BiKO2 (C2/c) | r2SCAN+rVV10 | density: 6.31 g/cm³ | cohesive energy: 3.84 eV/atom
CsPdSe2 (C2/m) | r2SCAN+rVV10 | density: 5.37 g/cm³ | energy above competing phases: 18 meV/atom | cohesive energy: 3.50 eV/atom
MgHgBr4 (R-3m) | optB86b-vdW | density: 5.32 g/cm³
N2ScSr (R-3m) | DFT (r2SCAN) | density: 4.59 g/cm³ | energy above competing phases: 345 meV/atom | cohesive energy: 4.93 eV/atom | states at Fermi level: 0.51 per eV per atom
I2NaO6Rb (R3) | DFT (r2SCAN) | density: 4.30 g/cm³ | energy above competing phases: 23 meV/atom | cohesive energy: 3.10 eV/atom
Bi2BrTe (R-3m) | rev-vdW-DF2 | density: 7.35 g/cm³ | energy above competing phases: 16 meV/atom
Al2LiRu (P4/mmm) | DFT (r2SCAN) | density: 4.82 g/cm³ | cohesive energy: 4.29 eV/atom | states at Fermi level: 0.233 per eV per atom
K2O9Ti4 (C2/m) | DFT (r2SCAN) | density: 3.44 g/cm³ | energy above competing phases: 0 meV/atom | cohesive energy: 6.18 eV/atom
NaP2Sn2 (P-3m1) | r2SCAN+rVV10 | density: 4.38 g/cm³ | energy above competing phases: 73 meV/atom | cohesive energy: 3.26 eV/atom | states at Fermi level: 0.22 per eV per atom
K4Zn4BiP3 (Cm) | r2SCAN+rVV10 | density: 3.81 g/cm³ | cohesive energy: 2.46 eV/atom
NaCaP (Pnma) | DFT (PBEsol) | density: 2.16 g/cm³
BiGeO6V (P312) | r2SCAN+rVV10 | density: 6.73 g/cm³ | energy above competing phases: 88 meV/atom | cohesive energy: 5.18 eV/atom
Nb5SSe (I4mm) | DFT (r2SCAN) | density: 7.41 g/cm³ | energy above competing phases: 26 meV/atom | cohesive energy: 5.96 eV/atom | states at Fermi level: 0.65 per eV per atom
C4Mo3Sc (Pm-3m) | DFT (PBE) | density: 7.43 g/cm³ | energy above competing phases: 150 meV/atom | cohesive energy: 6.91 eV/atom | states at Fermi level: 0.43 per eV per atom
Na3TbCd2Pb2 (Fmm2) | DFT (r2SCAN) | density: 6.92 g/cm³ | energy above competing phases: 45 meV/atom | states at Fermi level: 0.27 per eV per atom
Bi3Te4Y (Pm-3m) | DFT (PBE) | density: 7.53 g/cm³ | energy above competing phases: 254 meV/atom | cohesive energy: 3.01 eV/atom | states at Fermi level: 0.77 per eV per atom
NaNbSTe (P21/m) | DFT (r2SCAN) | density: 5.10 g/cm³ | energy above competing phases: 107 meV/atom | cohesive energy: 4.18 eV/atom | states at Fermi level: 0.11 per eV per atom
F3PZn3 (Pm-3m) | DFT (r2SCAN) | density: 4.89 g/cm³ | energy above competing phases: 184 meV/atom | cohesive energy: 3.07 eV/atom
BF4Li (I-4) | DFT (r2SCAN) | density: 1.77 g/cm³ | energy above competing phases: 14 meV/atom | cohesive energy: 5.04 eV/atom [measured: BF4Li (orthorhombic): density 1.967 g/cm³]
rosiaite-type O6PbSb2 | r2SCAN+rVV10 | density: 6.95 g/cm³ | energy above competing phases: -64 meV/atom | cohesive energy: 4.47 eV/atom
Cu2Te6Tl3 (I4/mmm) | r2SCAN+rVV10 | density: 7.53 g/cm³ | cohesive energy: 2.91 eV/atom | states at Fermi level: 0.482 per eV per atom
BaBr5ClSr2 (P3m1) | DFT (r2SCAN) | density: 4.00 g/cm³ | energy above competing phases: 28 meV/atom | cohesive energy: 4.02 eV/atom
CuK2Sb (Cmcm) | r2SCAN+rVV10 | density: 3.45 g/cm³ | energy above competing phases: 30 meV/atom | cohesive energy: 2.58 eV/atom
PaCl5 (C2/m), no spin | DFT (r2SCAN) | density: 3.42 g/cm³ | cohesive energy: 4.25 eV/atom [measured: PaCl5 (monoclinic, C2/c): density 3.81 g/cm³]
B5H2InO10 (C2) | DFT (r2SCAN) | density: 3.83 g/cm³ | energy above competing phases: -9 meV/atom | cohesive energy: 5.93 eV/atom
Ca3S8Ta2 (P21/c) | DFT (r2SCAN) | density: 3.36 g/cm³ | cohesive energy: 5.19 eV/atom
BeH2NiTa4 (I422) | DFT (r2SCAN) | density: 13.77 g/cm³ | cohesive energy: 5.86 eV/atom | states at Fermi level: 0.489 per eV per atom
InTaO3 (R-3) | DFT (r2SCAN) | density: 6.48 g/cm³ | cohesive energy: 6.20 eV/atom
Pd5TlSe (P4/mmm) | r2SCAN+rVV10 | density: 11.50 g/cm³ | energy above competing phases: 121 meV/atom | cohesive energy: 4.05 eV/atom | states at Fermi level: 0.51 per eV per atom
CCl4Ti4 (P-3m1) | optB86b-vdW | density: 3.77 g/cm³ | energy above competing phases: 0 meV/atom | states at Fermi level: 0.26 per eV per atom
AcSeI (P4/nmm) | vdW-DF-cx | density: 6.88 g/cm³ | energy above competing phases: 49 meV/atom
GaLiSn2 (Imma) | r2SCAN+rVV10 | density: 5.33 g/cm³ | energy above competing phases: 42 meV/atom | cohesive energy: 3.09 eV/atom | states at Fermi level: 0.05 per eV per atom